Relaxed structures from a DFT study of the reaction N-TiBr3* + NH3 → N-TiBr2(NH2)* + HBr (co-reactant's ligand exchange; following N-H* + TiBr4 → N-TiBr3* + HBr; the grafted Ti is bonded to one N and two NH of the surface) on TiN(111), with a full layer of NH in the places of the next N

They can include metastable forms and reference structures, such as a clean host or a free molecule. Learned potentials proposed many of the starting structures, and made any amorphous part.

A slab (Br3H11N48O12Ti49), relaxed in r2SCAN+rVV10 with the first 48 atoms held:
123
Lattice="10.3475 0 0 -5.1737 8.9612 0 0 0 25" pbc="T T F"
O 1.725 0 6
O 6.898 0 6
O -0.862 1.494 6
O 4.311 1.494 6
O 1.725 2.987 6
O 6.898 2.987 6
O -0.862 4.481 6
O 4.311 4.481 6
O -3.449 5.974 6
O 1.725 5.974 6
O -0.862 7.468 6
O 4.312 7.468 6
Ti 3.449 0 6.95
Ti 8.623 0 6.95
Ti 0.862 1.494 6.95
Ti 6.036 1.494 6.95
Ti -1.725 2.987 6.95
Ti 3.449 2.987 6.95
Ti 0.862 4.481 6.95
Ti 6.036 4.481 6.95
Ti -1.725 5.974 6.95
Ti 3.449 5.974 6.95
Ti -4.311 7.468 6.95
Ti 0.862 7.468 6.95
N 0 0 8.169
N 5.174 0 8.169
N 2.587 1.494 8.169
N 7.761 1.494 8.169
N 0 2.987 8.169
N 5.174 2.987 8.169
N -2.587 4.481 8.169
N 2.587 4.481 8.169
N 0 5.974 8.169
N 5.174 5.974 8.169
N -2.587 7.468 8.169
N 2.587 7.468 8.169
Ti 1.725 0 9.389
Ti 6.898 0 9.389
Ti -0.862 1.494 9.389
Ti 4.311 1.494 9.389
Ti 1.725 2.987 9.389
Ti 6.898 2.987 9.389
Ti -0.862 4.481 9.389
Ti 4.311 4.481 9.389
Ti -3.449 5.974 9.389
Ti 1.725 5.974 9.389
Ti -0.862 7.468 9.389
Ti 4.312 7.468 9.389
N 3.45 -0.001 10.612
N 8.616 0.004 10.614
N 0.859 1.488 10.608
N 6.034 1.497 10.614
N -1.724 2.987 10.612
N 3.447 2.984 10.61
N 0.863 4.481 10.61
N 6.04 4.481 10.609
N -1.718 5.974 10.608
N 3.448 5.975 10.609
N -4.312 7.466 10.61
N 0.862 7.475 10.614
Ti 5.174 0.01 11.84
Ti 2.579 1.49 11.833
Ti 7.753 1.499 11.839
Ti 0.006 2.983 11.823
Ti 5.169 2.997 11.831
Ti -2.578 4.487 11.833
Ti 2.588 4.486 11.823
Ti 0.01 5.978 11.832
Ti 5.168 5.974 11.821
Ti -2.586 7.462 11.823
Ti 2.591 7.462 11.835
Ti 5.167 8.954 11.831
N 4.312 1.492 13.049
N 1.728 2.982 13.039
N 6.899 2.986 13.048
N 4.305 4.492 13.046
N -3.446 5.969 13.039
N 1.726 5.982 13.049
N 4.304 7.469 13.048
N 6.89 0.015 13.065
N 9.483 1.49 13.054
N -0.843 4.479 13.05
N -0.859 7.468 13.055
N -3.458 8.943 13.051
Ti 8.607 0.003 14.317
Ti 0.856 1.477 14.301
Ti -1.714 2.996 14.298
Ti 3.442 2.956 14.259
Ti 0.875 4.471 14.26
Ti 6.068 4.472 14.26
Ti -1.706 5.972 14.3
Ti 3.441 5.989 14.256
Ti 0.872 7.482 14.318
Ti 6.039 7.454 14.26
Ti -1.735 8.956 14.299
Ti 6 1.556 14.352
N 2.566 1.47 15.311
N -2.557 4.486 15.311
N 2.585 7.473 15.336
N 5.159 0.011 15.36
N 7.759 1.512 15.359
N 0.018 2.985 15.351
N 5.138 3.048 15.391
N 2.671 4.455 15.45
N 5.155 5.888 15.449
N 0.024 5.967 15.353
N -2.594 7.45 15.351
N 5.167 8.937 15.354
H 2.64 1.581 16.332
H 7.656 4.475 16.331
H 2.132 4.558 16.316
H 5.329 6.409 16.315
H 5.142 0.057 16.376
H 7.727 1.552 16.376
H 0.01 2.985 16.368
H 0.009 5.967 16.371
H 2.675 7.322 16.354
H -2.591 7.455 16.368
H 5.171 8.948 16.371
Ti 4.44 4.257 16.723
Br 3.325 2.597 18.209
Br 6.439 4.355 18.209
Br 3.358 6.171 18.187

A slab (Br3H11N48O12Ti49), relaxed in r2SCAN+rVV10 with the first 48 atoms held:
123
Lattice="10.3475 0 0 -5.1737 8.9612 0 0 0 25" pbc="T T F"
O 1.725 0 6
O 6.898 0 6
O -0.862 1.494 6
O 4.312 1.494 6
O 1.725 2.987 6
O 6.898 2.987 6
O -0.862 4.481 6
O 4.312 4.481 6
O -3.449 5.974 6
O 1.725 5.974 6
O -0.862 7.468 6
O 4.312 7.468 6
Ti 3.449 0 6.95
Ti 8.623 0 6.95
Ti 0.862 1.494 6.95
Ti 6.036 1.494 6.95
Ti -1.725 2.987 6.95
Ti 3.449 2.987 6.95
Ti 0.862 4.481 6.95
Ti 6.036 4.481 6.95
Ti -1.725 5.974 6.95
Ti 3.449 5.974 6.95
Ti -4.312 7.468 6.95
Ti 0.862 7.468 6.95
N 0 0 8.17
N 5.174 0 8.17
N 2.587 1.494 8.17
N 7.761 1.494 8.17
N 0 2.987 8.17
N 5.174 2.987 8.17
N -2.587 4.481 8.17
N 2.587 4.481 8.17
N 0 5.974 8.17
N 5.174 5.974 8.17
N -2.587 7.468 8.17
N 2.587 7.468 8.17
Ti 1.725 0 9.389
Ti 6.898 0 9.389
Ti -0.862 1.494 9.389
Ti 4.312 1.494 9.389
Ti 1.725 2.987 9.389
Ti 6.898 2.987 9.389
Ti -0.862 4.481 9.389
Ti 4.312 4.481 9.389
Ti -3.449 5.974 9.389
Ti 1.725 5.974 9.389
Ti -0.862 7.468 9.389
Ti 4.312 7.468 9.389
N 3.449 0.007 10.614
N 0.864 1.493 10.613
N 6.03 1.498 10.615
N 3.448 2.991 10.614
N 8.62 2.982 10.609
N 0.861 4.478 10.609
N 6.037 4.48 10.613
N -1.723 5.974 10.61
N 3.453 5.974 10.609
N -4.305 7.468 10.609
N 0.862 7.469 10.609
N 3.449 8.96 10.61
Ti 2.588 1.503 11.841
Ti 7.754 1.487 11.832
Ti -0.008 2.984 11.834
Ti 5.167 2.992 11.841
Ti -2.581 4.478 11.823
Ti 2.582 4.49 11.833
Ti 0.003 5.98 11.821
Ti 5.181 5.98 11.834
Ti -2.576 7.47 11.833
Ti 2.582 7.468 11.821
Ti 0.005 8.955 11.833
Ti 5.175 8.956 11.823
N 6.891 0.002 13.047
N 1.726 2.985 13.049
N -0.859 4.476 13.039
N 4.312 4.479 13.049
N 1.718 5.985 13.045
N -0.86 7.475 13.047
N 4.314 7.463 13.039
N 1.728 0 13.054
N 4.304 1.508 13.065
N 9.477 1.477 13.05
N 6.897 2.984 13.054
N -3.43 5.972 13.05
Ti 3.458 0.016 14.317
Ti 0.852 1.49 14.299
Ti 6.019 1.495 14.317
Ti 8.615 2.969 14.301
Ti 0.854 4.45 14.26
Ti 6.046 4.489 14.298
Ti -1.711 5.964 14.26
Ti 3.481 5.967 14.26
Ti -4.291 7.467 14.301
Ti 0.855 7.481 14.253
Ti 3.453 8.946 14.259
Ti 3.413 3.053 14.353
N 5.171 0.005 15.335
N -0.02 2.964 15.311
N 5.205 5.981 15.311
N 2.573 1.504 15.359
N 7.754 1.469 15.353
N 5.172 3.005 15.359
N -2.568 4.478 15.351
N 2.552 4.542 15.392
N 0.084 5.949 15.45
N 2.567 7.383 15.449
N -2.562 7.461 15.353
N 5.167 8.944 15.35
H 0.054 3.078 16.332
H 5.069 5.971 16.332
H -0.455 6.056 16.316
H 2.74 7.905 16.315
H 7.757 1.48 16.371
H 2.557 1.551 16.376
H 5.141 3.043 16.376
H -2.574 4.478 16.368
H -2.573 7.464 16.37
H 0.087 8.813 16.353
H 5.168 8.949 16.367
Ti 1.853 5.753 16.722
Br 0.75 4.085 18.21
Br 3.85 5.862 18.21
Br 0.761 7.662 18.187

A slab (Br3H11N48O12Ti49), relaxed in r2SCAN+rVV10 with the first 48 atoms held:
123
Lattice="10.3475 0 0 -5.1737 8.9612 0 0 0 30" pbc="T T F"
O 1.725 0 6
O 6.898 0 6
O -0.862 1.494 6
O 4.312 1.494 6
O 1.725 2.987 6
O 6.898 2.987 6
O -0.862 4.481 6
O 4.312 4.481 6
O -3.449 5.974 6
O 1.725 5.974 6
O -0.862 7.468 6
O 4.312 7.468 6
Ti 3.449 0 6.95
Ti 8.623 0 6.95
Ti 0.862 1.494 6.95
Ti 6.036 1.494 6.95
Ti -1.725 2.987 6.95
Ti 3.449 2.987 6.95
Ti 0.862 4.481 6.95
Ti 6.036 4.481 6.95
Ti -1.725 5.974 6.95
Ti 3.449 5.974 6.95
Ti -4.312 7.468 6.95
Ti 0.862 7.468 6.95
N 0 0 8.17
N 5.174 0 8.17
N 2.587 1.494 8.17
N 7.761 1.494 8.17
N 0 2.987 8.17
N 5.174 2.987 8.17
N -2.587 4.481 8.17
N 2.587 4.481 8.17
N 0 5.974 8.17
N 5.174 5.974 8.17
N -2.587 7.468 8.17
N 2.587 7.468 8.17
Ti 1.725 0 9.389
Ti 6.898 0 9.389
Ti -0.862 1.494 9.389
Ti 4.312 1.494 9.389
Ti 1.725 2.987 9.389
Ti 6.898 2.987 9.389
Ti -0.862 4.481 9.389
Ti 4.312 4.481 9.389
Ti -3.449 5.974 9.389
Ti 1.725 5.974 9.389
Ti -0.862 7.468 9.389
Ti 4.312 7.468 9.389
N 3.449 0.007 10.615
N 0.864 1.493 10.611
N 6.03 1.497 10.615
N 3.448 2.99 10.613
N 8.619 2.982 10.609
N 0.861 4.478 10.611
N 6.036 4.48 10.611
N -1.722 5.974 10.609
N 3.453 5.975 10.61
N -4.304 7.468 10.609
N 0.862 7.469 10.608
N 3.449 8.959 10.609
Ti 2.588 1.504 11.84
Ti 7.754 1.486 11.831
Ti -0.009 2.982 11.833
Ti 5.167 2.992 11.839
Ti -2.582 4.478 11.822
Ti 2.582 4.49 11.833
Ti 0.002 5.981 11.821
Ti 5.182 5.98 11.833
Ti -2.575 7.47 11.832
Ti 2.581 7.469 11.821
Ti 0.005 8.954 11.833
Ti 5.175 8.956 11.822
N 6.891 0.003 13.049
N 1.725 2.985 13.048
N -0.859 4.476 13.038
N 4.312 4.48 13.048
N -3.429 5.973 13.05
N 1.718 5.985 13.044
N -0.86 7.476 13.049
N 4.314 7.463 13.038
N 1.729 0 13.054
N 4.304 1.507 13.065
N 9.477 1.475 13.05
N 6.897 2.983 13.053
Ti 3.459 0.015 14.318
Ti 0.853 1.491 14.299
Ti 6.018 1.494 14.319
Ti 8.615 2.969 14.3
Ti 3.413 3.054 14.349
Ti 0.854 4.449 14.258
Ti 6.046 4.49 14.296
Ti -1.712 5.963 14.261
Ti 3.482 5.967 14.26
Ti -4.29 7.467 14.3
Ti 0.855 7.481 14.254
Ti 3.453 8.947 14.26
N 5.172 0.004 15.338
N -0.021 2.964 15.31
N -2.569 4.477 15.35
N 5.205 5.981 15.31
N 5.168 8.944 15.35
N 2.572 1.506 15.358
N 7.754 1.469 15.354
N 5.171 3.008 15.357
N 2.552 4.541 15.388
N -2.562 7.461 15.354
N 0.085 5.948 15.45
N 2.568 7.381 15.45
H 0.051 3.077 16.331
H 5.071 5.972 16.331
H -0.455 6.05 16.316
H 2.738 7.904 16.316
H 7.758 1.478 16.371
H 2.554 1.558 16.374
H 5.136 3.061 16.373
H -2.572 4.478 16.367
H -2.573 7.464 16.371
H 0.091 8.809 16.356
H 5.168 8.948 16.367
Ti 1.855 5.749 16.72
Br 0.74 4.085 18.206
Br 3.856 5.844 18.205
Br 0.773 7.654 18.19

A slab (Br3H14N49O12Ti49), relaxed in r2SCAN+rVV10 with the first 48 atoms held:
127
Lattice="10.3475 0 0 -5.1737 8.9612 0 0 0 30" pbc="T T F"
O 1.725 0 6
O 6.898 0 6
O -0.862 1.494 6
O 4.312 1.494 6
O 1.725 2.987 6
O 6.898 2.987 6
O -0.862 4.481 6
O 4.312 4.481 6
O -3.449 5.974 6
O 1.725 5.974 6
O -0.862 7.468 6
O 4.312 7.468 6
Ti 3.449 0 6.95
Ti 8.623 0 6.95
Ti 0.862 1.494 6.95
Ti 6.036 1.494 6.95
Ti -1.725 2.987 6.95
Ti 3.449 2.987 6.95
Ti 0.862 4.481 6.95
Ti 6.036 4.481 6.95
Ti -1.725 5.974 6.95
Ti 3.449 5.974 6.95
Ti -4.312 7.468 6.95
Ti 0.862 7.468 6.95
N 0 0 8.17
N 5.174 0 8.17
N 2.587 1.494 8.17
N 7.761 1.494 8.17
N 0 2.987 8.17
N 5.174 2.987 8.17
N -2.587 4.481 8.17
N 2.587 4.481 8.17
N 0 5.974 8.17
N 5.174 5.974 8.17
N -2.587 7.468 8.17
N 2.587 7.468 8.17
Ti 1.725 0 9.389
Ti 6.898 0 9.389
Ti -0.862 1.494 9.389
Ti 4.312 1.494 9.389
Ti 1.725 2.987 9.389
Ti 6.898 2.987 9.389
Ti -0.862 4.481 9.389
Ti 4.312 4.481 9.389
Ti -3.449 5.974 9.389
Ti 1.725 5.974 9.389
Ti -0.862 7.468 9.389
Ti 4.312 7.468 9.389
N 3.448 0.008 10.617
N 0.864 1.494 10.613
N 6.029 1.498 10.614
N 3.448 2.991 10.614
N 8.62 2.982 10.608
N 0.861 4.478 10.61
N 6.037 4.48 10.613
N -1.723 5.974 10.611
N 3.454 5.975 10.609
N -4.303 7.468 10.609
N 0.861 7.469 10.608
N 3.449 8.959 10.61
Ti 2.587 1.507 11.843
Ti 7.751 1.488 11.828
Ti -0.008 2.988 11.834
Ti 5.166 2.991 11.844
Ti -2.578 4.474 11.823
Ti 2.584 4.492 11.831
Ti 0.002 5.981 11.824
Ti 5.182 5.979 11.835
Ti -2.577 7.469 11.836
Ti 2.579 7.466 11.818
Ti -5.17 8.955 11.823
Ti 0.006 8.954 11.835
N 6.891 0.002 13.045
N 9.478 1.478 13.045
N 1.724 2.983 13.048
N -0.861 4.477 13.039
N 4.314 4.478 13.047
N 1.718 5.985 13.043
N -0.859 7.477 13.049
N 4.317 7.461 13.034
N 1.727 0 13.058
N 4.305 1.507 13.065
N 6.898 2.985 13.055
N -3.431 5.977 13.053
Ti 3.484 5.967 14.249
Ti 3.453 8.947 14.245
Ti 3.462 0.019 14.316
Ti 0.848 1.481 14.316
Ti 6.02 1.5 14.318
Ti 8.614 2.969 14.3
Ti 3.416 3.056 14.349
Ti 0.855 4.446 14.253
Ti 6.049 4.493 14.295
Ti -1.708 5.965 14.26
Ti -4.299 7.482 14.329
Ti 0.853 7.484 14.256
N 5.173 0.007 15.34
N 7.757 1.465 15.348
N -0.021 2.962 15.315
N 5.203 5.982 15.316
N 5.163 8.947 15.337
N 2.576 1.508 15.358
N 5.172 3.009 15.359
N -2.566 4.479 15.351
N 2.549 4.542 15.393
N -2.56 7.462 15.354
N 0.089 5.959 15.456
N 2.578 7.37 15.454
H 0.033 3.09 16.335
H 5.06 5.949 16.335
H -0.472 5.994 16.314
H 2.789 7.918 16.297
H 10.161 0.06 16.37
H 7.789 1.445 16.365
H 2.557 1.546 16.375
H 5.137 3.056 16.376
H -2.573 4.472 16.368
H -2.578 7.466 16.371
H 0.115 8.835 16.357
Ti 1.855 5.77 16.687
N 9.649 0.218 18.156
Br 0.534 4.234 18.217
Br 3.843 5.605 18.217
Br 0.995 7.807 18.217
H 3.53 8.905 18.421
H -0.536 1.149 18.527
H 5.085 8.548 18.665

A slab (Br3H14N49O12Ti49), relaxed in r2SCAN+rVV10 with the first 48 atoms held:
127
Lattice="10.3475 0 0 -5.1737 8.9612 0 0 0 30" pbc="T T F"
O 1.725 0 6
O 6.898 0 6
O -0.862 1.494 6
O 4.312 1.494 6
O 1.725 2.987 6
O 6.898 2.987 6
O -0.862 4.481 6
O 4.312 4.481 6
O -3.449 5.974 6
O 1.725 5.974 6
O -0.862 7.468 6
O 4.312 7.468 6
Ti 3.449 0 6.95
Ti 8.623 0 6.95
Ti 0.862 1.494 6.95
Ti 6.036 1.494 6.95
Ti -1.725 2.987 6.95
Ti 3.449 2.987 6.95
Ti 0.862 4.481 6.95
Ti 6.036 4.481 6.95
Ti -1.725 5.974 6.95
Ti 3.449 5.974 6.95
Ti -4.312 7.468 6.95
Ti 0.862 7.468 6.95
N 0 0 8.17
N 5.174 0 8.17
N 2.587 1.494 8.17
N 7.761 1.494 8.17
N 0 2.987 8.17
N 5.174 2.987 8.17
N -2.587 4.481 8.17
N 2.587 4.481 8.17
N 0 5.974 8.17
N 5.174 5.974 8.17
N -2.587 7.468 8.17
N 2.587 7.468 8.17
Ti 1.725 0 9.389
Ti 6.898 0 9.389
Ti -0.862 1.494 9.389
Ti 4.312 1.494 9.389
Ti 1.725 2.987 9.389
Ti 6.898 2.987 9.389
Ti -0.862 4.481 9.389
Ti 4.312 4.481 9.389
Ti -3.449 5.974 9.389
Ti 1.725 5.974 9.389
Ti -0.862 7.468 9.389
Ti 4.312 7.468 9.389
N 3.449 0.007 10.615
N 0.863 1.493 10.612
N 6.029 1.499 10.616
N 3.448 2.991 10.615
N 8.619 2.983 10.609
N 0.861 4.479 10.609
N 6.037 4.479 10.615
N -1.723 5.974 10.611
N 3.454 5.973 10.609
N -4.304 7.466 10.608
N 0.862 7.47 10.608
N 3.449 8.959 10.609
Ti 2.584 1.504 11.839
Ti 7.752 1.488 11.83
Ti -0.006 2.987 11.831
Ti 5.165 2.99 11.845
Ti -2.578 4.477 11.827
Ti 2.583 4.491 11.834
Ti 0.004 5.983 11.818
Ti 5.179 5.98 11.836
Ti -2.577 7.47 11.836
Ti 2.581 7.466 11.816
Ti -5.169 8.954 11.82
Ti 0.004 8.954 11.835
N 6.887 0.003 13.043
N 9.478 1.479 13.043
N 1.726 2.985 13.047
N -0.86 4.473 13.038
N 4.313 4.48 13.05
N 1.718 5.986 13.043
N -0.86 7.476 13.048
N 4.314 7.464 13.035
N 1.729 0 13.055
N 4.309 1.507 13.067
N 6.897 2.982 13.06
N -3.43 5.973 13.053
Ti 3.45 8.943 14.243
Ti 3.459 0.023 14.316
Ti 0.851 1.486 14.295
Ti 6.032 1.498 14.346
Ti 8.609 2.959 14.319
Ti 3.409 3.058 14.35
Ti 0.847 4.445 14.251
Ti 6.045 4.494 14.301
Ti -1.711 5.968 14.26
Ti 3.481 5.968 14.257
Ti -4.289 7.469 14.305
Ti 0.856 7.485 14.251
N 5.174 0.004 15.343
N 7.759 1.468 15.34
N -0.023 2.96 15.314
N -2.567 4.482 15.35
N 5.202 5.982 15.317
N 5.162 8.945 15.344
N 2.571 1.508 15.358
N 5.167 3.008 15.362
N 2.551 4.548 15.395
N -2.56 7.463 15.354
N 0.088 5.939 15.452
N 2.553 7.391 15.458
H 0.08 3.06 16.334
H 5.063 6.005 16.336
H -0.463 6.082 16.307
H 2.785 7.931 16.3
H 10.289 0.02 16.359
H 7.921 1.331 16.364
H 2.545 1.563 16.374
H 5.129 3.041 16.379
H -2.568 4.477 16.367
H -2.568 7.464 16.371
H 0.058 8.792 16.359
Ti 1.831 5.768 16.686
N 8.318 0.87 18.156
Br 0.983 3.942 18.206
Br 3.809 6.15 18.227
Br 0.453 7.491 18.214
H 3.563 8.946 18.434
H 7.397 0.859 18.585
H 8.855 1.607 18.603

A slab (Br3H14N49O12Ti49), relaxed in r2SCAN+rVV10 with the first 48 atoms held:
127
Lattice="10.3475 0 0 -5.1737 8.9612 0 0 0 30" pbc="T T F"
O 1.725 0 6
O 6.898 0 6
O -0.862 1.494 6
O 4.312 1.494 6
O 1.725 2.987 6
O 6.898 2.987 6
O -0.862 4.481 6
O 4.312 4.481 6
O -3.449 5.974 6
O 1.725 5.974 6
O -0.862 7.468 6
O 4.312 7.468 6
Ti 3.449 0 6.95
Ti 8.623 0 6.95
Ti 0.862 1.494 6.95
Ti 6.036 1.494 6.95
Ti -1.725 2.987 6.95
Ti 3.449 2.987 6.95
Ti 0.862 4.481 6.95
Ti 6.036 4.481 6.95
Ti -1.725 5.974 6.95
Ti 3.449 5.974 6.95
Ti -4.312 7.468 6.95
Ti 0.862 7.468 6.95
N 0 0 8.17
N 5.174 0 8.17
N 2.587 1.494 8.17
N 7.761 1.494 8.17
N 0 2.987 8.17
N 5.174 2.987 8.17
N -2.587 4.481 8.17
N 2.587 4.481 8.17
N 0 5.974 8.17
N 5.174 5.974 8.17
N -2.587 7.468 8.17
N 2.587 7.468 8.17
Ti 1.725 0 9.389
Ti 6.898 0 9.389
Ti -0.862 1.494 9.389
Ti 4.312 1.494 9.389
Ti 1.725 2.987 9.389
Ti 6.898 2.987 9.389
Ti -0.862 4.481 9.389
Ti 4.312 4.481 9.389
Ti -3.449 5.974 9.389
Ti 1.725 5.974 9.389
Ti -0.862 7.468 9.389
Ti 4.312 7.468 9.389
N 3.45 0.009 10.614
N 0.863 1.492 10.612
N 6.03 1.499 10.618
N 3.447 2.991 10.614
N 8.619 2.981 10.61
N 0.86 4.477 10.61
N 6.036 4.48 10.612
N -1.722 5.974 10.609
N 3.453 5.975 10.611
N -4.304 7.467 10.609
N 0.863 7.47 10.607
N 3.449 8.959 10.611
Ti 2.587 1.505 11.843
Ti 7.756 1.486 11.835
Ti -0.007 2.982 11.834
Ti 5.164 2.995 11.843
Ti -2.581 4.476 11.822
Ti 2.58 4.489 11.831
Ti 0.006 5.982 11.818
Ti 5.179 5.981 11.834
Ti -2.576 7.473 11.829
Ti 2.58 7.471 11.825
Ti 0.005 8.953 11.835
Ti 5.176 8.952 11.822
N 1.726 2.984 13.048
N -0.859 4.473 13.034
N 4.316 4.48 13.05
N -3.431 5.973 13.045
N 1.719 5.986 13.044
N -0.86 7.476 13.046
N 4.314 7.464 13.039
N 1.728 0 13.055
N 6.89 0.002 13.05
N 4.304 1.507 13.065
N 9.474 1.479 13.053
N 6.898 2.985 13.058
Ti 0.854 4.448 14.249
Ti -1.712 5.965 14.245
Ti 3.454 0.016 14.319
Ti 0.847 1.49 14.296
Ti 6.014 1.492 14.317
Ti 8.606 2.984 14.329
Ti 3.409 3.052 14.349
Ti 6.056 4.489 14.315
Ti 3.485 5.964 14.254
Ti -4.29 7.468 14.3
Ti 0.854 7.483 14.257
Ti 3.45 8.944 14.26
N 5.169 0.004 15.341
N -0.021 2.966 15.317
N -2.569 4.483 15.338
N 5.207 5.98 15.315
N -2.56 7.457 15.348
N 2.57 1.506 15.359
N 7.753 1.468 15.355
N 5.168 3.004 15.358
N 2.554 4.544 15.393
N 5.165 8.943 15.351
N 0.09 5.934 15.456
N 2.557 7.384 15.457
H 0.077 3.073 16.336
H -0.491 6.017 16.299
H 5.072 5.997 16.335
H 2.802 7.89 16.314
H 7.758 1.484 16.372
H 2.548 1.56 16.376
H 5.147 3.04 16.375
H -2.543 4.677 16.369
H -2.56 7.413 16.365
H 0.055 8.8 16.358
H 5.174 8.944 16.368
Ti 1.838 5.76 16.688
Br 0.977 3.96 18.219
N -2.409 5.215 18.157
Br 3.831 6.119 18.217
Br 0.521 7.533 18.218
H -1.736 5.933 18.421
H 7.039 5.483 18.546
H -2.109 4.381 18.651

A slab (Br2H13N49O12Ti49), relaxed in r2SCAN+rVV10 with the first 48 atoms held:
125
Lattice="10.3475 0 0 -5.1737 8.9612 0 0 0 30" pbc="T T F"
O 1.725 0 6
O 6.898 0 6
O -0.862 1.494 6
O 4.312 1.494 6
O 1.725 2.987 6
O 6.898 2.987 6
O -0.862 4.481 6
O 4.312 4.481 6
O -3.449 5.974 6
O 1.725 5.974 6
O -0.862 7.468 6
O 4.312 7.468 6
Ti 3.449 0 6.95
Ti 8.623 0 6.95
Ti 0.862 1.494 6.95
Ti 6.036 1.494 6.95
Ti -1.725 2.987 6.95
Ti 3.449 2.987 6.95
Ti 0.862 4.481 6.95
Ti 6.036 4.481 6.95
Ti -1.725 5.974 6.95
Ti 3.449 5.974 6.95
Ti -4.312 7.468 6.95
Ti 0.862 7.468 6.95
N 0 0 8.17
N 5.174 0 8.17
N 2.587 1.494 8.17
N 7.761 1.494 8.17
N 0 2.987 8.17
N 5.174 2.987 8.17
N -2.587 4.481 8.17
N 2.587 4.481 8.17
N 0 5.974 8.17
N 5.174 5.974 8.17
N -2.587 7.468 8.17
N 2.587 7.468 8.17
Ti 1.725 0 9.389
Ti 6.898 0 9.389
Ti -0.862 1.494 9.389
Ti 4.312 1.494 9.389
Ti 1.725 2.987 9.389
Ti 6.898 2.987 9.389
Ti -0.862 4.481 9.389
Ti 4.312 4.481 9.389
Ti -3.449 5.974 9.389
Ti 1.725 5.974 9.389
Ti -0.862 7.468 9.389
Ti 4.312 7.468 9.389
N 3.448 0.006 10.615
N 8.624 0 10.609
N 0.864 1.493 10.613
N 6.031 1.498 10.614
N 3.449 2.989 10.614
N 8.621 2.984 10.609
N 0.861 4.478 10.61
N 6.037 4.48 10.613
N -1.724 5.974 10.611
N 3.453 5.973 10.609
N -4.306 7.467 10.609
N 0.861 7.469 10.607
Ti 2.591 1.502 11.843
Ti 7.757 1.49 11.828
Ti -0.007 2.985 11.834
Ti 5.167 2.992 11.844
Ti -2.584 4.477 11.828
Ti 2.581 4.485 11.833
Ti 0.005 5.98 11.823
Ti 5.185 5.978 11.836
Ti -2.58 7.47 11.837
Ti 2.58 7.471 11.817
Ti 0.003 8.956 11.83
Ti 5.175 8.954 11.825
N 6.891 0 13.043
N 9.478 1.479 13.049
N -0.858 4.477 13.04
N 1.717 5.983 13.042
N -0.862 7.476 13.048
N 4.317 7.464 13.034
N 1.727 0 13.058
N 4.303 1.506 13.065
N 1.728 2.986 13.053
N 6.899 2.987 13.056
N 4.316 4.476 13.051
N -3.437 5.972 13.058
Ti 3.478 5.97 14.233
Ti 3.455 8.951 14.249
Ti 3.46 0.017 14.318
Ti 0.856 1.495 14.296
Ti 6.027 1.493 14.297
Ti 8.617 2.97 14.303
Ti 0.858 4.458 14.268
Ti 6.044 4.495 14.315
Ti -1.712 5.965 14.259
Ti -4.294 7.466 14.312
Ti 0.847 7.475 14.26
Ti 3.419 3.051 14.353
N 5.176 0.003 15.346
N -0.016 2.969 15.319
N 5.194 5.983 15.335
N 5.163 8.947 15.35
N 2.577 1.504 15.363
N 7.756 1.466 15.351
N 5.175 2.999 15.364
N -2.565 4.477 15.355
N 2.561 4.538 15.393
N 0.062 5.969 15.42
N 2.574 7.38 15.418
N -2.566 7.465 15.354
H 0.034 3.102 16.338
H -0.403 5.96 16.332
H 4.953 5.997 16.333
H 2.73 7.925 16.276
H 10.323 0.026 16.365
H 2.552 1.538 16.379
H 7.756 1.451 16.368
H 5.195 2.952 16.378
H -2.537 4.473 16.372
H -2.568 7.451 16.37
H 0.125 8.85 16.359
Ti 1.969 5.766 16.75
N 3.546 5.573 17.827
H 4.04 4.69 17.874
Br 0.499 4.308 18.225
Br 1.3 7.85 18.254
H 3.617 6.051 18.718
